Simulation summary

Calculations on BaYCuS3 in Cmcm, orthorhombic with PBEsol (remark: doubtful) yield an average ε_∞ of 7.008 and a direction-averaged n(0) of 2.647.
Calculations on CdS in R3m, rhombohedral with PBEsol (remark: doubtful) yield an average ε_∞ of 6.376 and a direction-averaged n(0) of 2.525. In the lab, CdS (P63mc) shows an electronic permittivity of 5.24 and a refractive index of 2.5 (average index).
With r2SCAN, we obtain for Mg2CdSe3 in Cc, monoclinic an average ε_∞ of 4.829 and a direction-averaged n(0) of 2.197.
With AM05, we obtain for SrTaNO2 in P4mm (remark: doubtful) an average ε_∞ of 5.687 and a direction-averaged n(0) of 2.385.
Calculations on ordered Ba0.5Sr0.5HN in Amm2, orthorhombic with r2SCAN+D3(BJ) yield an average ε_∞ of 4.185 and a direction-averaged n(0) of 2.046.
With PBEsol, we obtain for BaSrBi2O2Te3 in Cm, monoclinic (remark: doubtful) an average ε_∞ of 12.69 and a direction-averaged n(0) of 3.562.
With EV93, we obtain for AgTlI4 in I-4, tetragonal (at 3 GPa) (remark: doubtful) an average ε_∞ of 6.526 and a direction-averaged n(0) of 2.555.
Calculations on RbKHgSe in I-4m2, tetragonal with r2SCAN yield an average ε_∞ of 5.530, a direction-averaged n(0) of 2.352 and a linear birefringence (e-ray index minus o-ray index) of 0.000.
Calculations on SrCaBiSbO6 in R3, rhombohedral with r2SCAN yield an average ε_∞ of 4.562, a direction-averaged n(0) of 2.136 and a linear birefringence (e-ray index minus o-ray index) of -0.093.
With PBEsol, we obtain for LaY3In4S12 in Pm an average ε_∞ of 8.652 and a direction-averaged n(0) of 2.941.
Calculations on Ca3PbS4 in P4/mmm, tetragonal (at 6 GPa) with LDA (remark: doubtful) yield an average ε_∞ of 8.872 and a direction-averaged n(0) of 2.979.
With PBEsol, we obtain for ordered ZnSiP0.5As1.5 in C2, monoclinic (+3% equibiaxial strain in (001), other strain components zero) (remark: doubtful) an average ε_∞ of 13.06 and a direction-averaged n(0) of 3.615.
Calculations on Rb2CsNbSe4 in I-42m, tetragonal with AM05 yield an average ε_∞ of 3.354, a direction-averaged n(0) of 1.831 and a linear birefringence (e-ray index minus o-ray index) of -0.059.
With r2SCAN, we obtain for Mg2Cd2Zn2SO5 in C2 (remark: doubtful) an average ε_∞ of 4.521 and a direction-averaged n(0) of 2.126.
Calculations on B2PAs in I-42d, tetragonal (under uniaxial strain of -4.5% in the [110] direction, other dimensions fixed) with EV93 (remark: doubtful) yield an average ε_∞ of 9.426 and a direction-averaged n(0) of 3.070.
With LDA, we obtain for RaPbWO6 in P312, trigonal an average ε_∞ of 4.899 and a direction-averaged n(0) of 2.213.
With PBEsol, we obtain for CdIn2Te2Se2 in C2, monoclinic (remark: doubtful) an average ε_∞ of 9.466 and a direction-averaged n(0) of 3.077.
Calculations on SrV2PdS8 in P-3, trigonal with r2SCAN+D3(BJ) (remark: doubtful) yield an average ε_∞ of 14.08 and a direction-averaged n(0) of 3.752.
With r2SCAN+D3(BJ), we obtain for RbBrF2 in P63/mmc an average ε_∞ of 2.133, a direction-averaged n(0) of 1.461 and a linear birefringence (e-ray index minus o-ray index) of 0.204.
Calculations on MgHfSiO5 in Cc, monoclinic (at 12 GPa) with SOGGA yield an average ε_∞ of 3.470 and a direction-averaged n(0) of 1.863.
With PBEsol, we obtain for ordered ZnAl0.5Ga0.5PO in Pc, monoclinic (remark: doubtful) an average ε_∞ of 8.002 and a direction-averaged n(0) of 2.829.
With r2SCAN+D4, we obtain for BaSrAuO2I in C2/m an average ε_∞ of 3.865 and a direction-averaged n(0) of 1.966.
With r2SCAN, we obtain for Sr3SSe2 in Immm, orthorhombic an average ε_∞ of 4.554 and a direction-averaged n(0) of 2.134.
With r2SCAN+D3(BJ), we obtain for In2S3 in C2/m, monoclinic (+3% equibiaxial strain in (001), other strain components zero) an average ε_∞ of 6.963 and a direction-averaged n(0) of 2.639. Experiment gives In2S3 (γ, P-3m1) a refractive index of 3.06 (300 K, As-doped). Experiment gives unstrained In2S3 (I41/amd) an electronic permittivity of 6.5.
With PBEsol, we obtain for RbK2Nb3O9 in P3m1, trigonal an average ε_∞ of 5.522, an average κ_L at 300 K of 6.118 W/m-K, a κ_L (⊥ c, 300 K) of 6.283 W/m-K, a κ_L along the c axis at 300 K of 5.787 W/m-K, a mean phonon thermal conductivity κ_ph at 300 K, excluding phonon-isotope scattering of 6.141 W/m-K and a direction-averaged n(0) of 2.350.
With r2SCAN+D3(BJ)-ATM, we obtain for Cs4AuCuAs2 in C2/m, monoclinic (remark: doubtful) an average ε_∞ of 6.422 and a direction-averaged n(0) of 2.534.
Calculations on K5AuAs2 in R-3m, rhombohedral with PBEsol (remark: doubtful) yield an average ε_∞ of 6.642 and a direction-averaged n(0) of 2.577.
With r2SCAN, we obtain for NaAgNb6O16 in C2, monoclinic an average ε_∞ of 5.405 and a direction-averaged n(0) of 2.325.
With PBEsol, we obtain for Li2InAlTe4 in I-4 an average ε_∞ of 6.858 and a direction-averaged n(0) of 2.619.
Calculations on CdInGaSe2Te2 in C2, monoclinic with r2SCAN yield an average ε_∞ of 7.373 and a direction-averaged n(0) of 2.715.
With PBEsol, we obtain for RbCdIrIBr3Cl2 in P1, triclinic an average ε_∞ of 3.796 and a direction-averaged n(0) of 1.948.
Calculations on BeZn3Se2Te2 in Pmm2, orthorhombic (at 4.5 GPa) with LDA+U yield an average ε_∞ of 7.551 and a direction-averaged n(0) of 2.748.